Simulation summary

CrAs<sub>2</sub> (chromium diarsenide) (space group C2/m, no. 12); r²SCAN; computed band gap: 0.00 eV
ordered In<sub>2</sub>P<sub>0.5</sub>Sb<sub>0.5</sub>Bi (space group P-4m2, no. 115); M11 (remark: doubtful: the run may have ended in a false, metastable or unconverged electronic or spin state); computed band gap: 1.51 eV
CuAgGeS<sub>2</sub>Te (space group Cm, no. 8); N12; volume: 22.5 Å³/atom
AuMg<sub>3</sub>Zn<sub>2</sub> (space group Amm2, no. 38); PET-OMat-S (machine-learned potential); volume: 17.7 Å³/atom
ordered Cs<sub>0.5</sub>K<sub>0.5</sub>LiTe (space group P4mm, no. 99); r²SCAN; volume: 33.6 Å³/atom
ordered Mg<sub>0.6</sub>Zn<sub>0.4</sub>S<sub>0.6</sub>Se<sub>0.4</sub> (space group Cm, no. 8); vdW-DF2; energy of mixing from Zn5S3Se2 and Mg5S3Se2 in the Cm structure: 17.59 meV/atom
Hf2N2S (space group P63/mmc); PBEsol; computed band gap: 0.80 eV
TiPtSSe<sub>3</sub> (space group Pm, no. 6), +0.75% equibiaxial strain in (100); r2SCAN+D3(BJ); volume: 21.1 Å³/atom